First-principles data

| Formula | System | Method | Remark | Transition level above valence band of GaN (+1/-1) [eV] |
|---|---|---|---|---|
| interstitial H near the Al₂O₃/GaN(0001) interface | depth 2.0 Å in amorphous Al₂O₃ from interface 2 (N-polar (0001̄) GaN/a-Al₂O₃), q = +1: bonded to 1 O, q = -1: bonded to 2 Al | HISS | one site in one model; its depth differs with its charge; the same calculation in HSE06 missed its lab check | 3.04 |